First-principles data

Calculations on Cd2PI in P3m1 (ε_biax = -1.6% in the (0001) plane) with rev-vdW-DF2 yield a strain energy of 5.244 meV atom⁻¹ and an average of the two in-plane principal stresses (tension taken as positive) of -1.545 GPa.

With PET-OMAD-S+D3(BJ) (machine-learned potential), we obtain for NbLaBa2O6 in C2/m (ε_biax = -1% in the (001) plane) a strain energy of 1.191 meV atom⁻¹ and an average of the two in-plane principal stresses (tension taken as positive) of -1.268 GPa.

Calculations on TiO2 in P6222 (ε_biax = -1.5% in the (11-20) plane) with DFT-PBEsol yield a strain energy of 2.586 meV atom⁻¹ and an average of the two in-plane principal stresses (tension taken as positive) of -1.270 GPa.

With DFT-PBEsol, we obtain for zinc-blende InN (+3% [110] uniaxial strain) a strain energy of 5.824 meV atom⁻¹ and a σ (uniaxial, tension positive) of 4.065 GPa.

Calculations on SnGeO4 in Cmmm (+0.5% biaxial strain in the (001) plane) with rigid-ion Morse (force field) yield a strain energy of 0.780 meV atom⁻¹ and an average of the two in-plane principal stresses (tension taken as positive) of 2.331 GPa.

With SevenNet-0+D3(BJ) (machine-learned potential), we obtain for SnRu2SeS2 in Pc (+2% equibiaxial strain in (010), other strain components zero) a strain energy of 9.544 meV atom⁻¹ and an average of the two in-plane principal stresses (tension taken as positive) of 4.247 GPa.

Calculations on AgLuCs2I6 in Fm-3m (sheared by +1.5% between the [110] and [001] axes) with MACE-MPA-0 (machine-learned potential) yield a strain energy of 0.206 meV atom⁻¹ and a τ_shear of 0.099 GPa.

With CHGNet 0.3.0 (machine-learned potential), we obtain for ordered Si0.25Ge0.75 in P3m1 (ε_biax = +1% in the (0001) plane) a strain energy of 0.750 meV atom⁻¹ and an average of the two in-plane principal stresses (tension taken as positive) of 0.497 GPa.